DFT results

Calculations on monoclinic LiLuSSe [C2/m, No. 12] with DFT-PBEsol yield a mean distance from the Li site to its 5 nearest neighbours of 2.675 Å.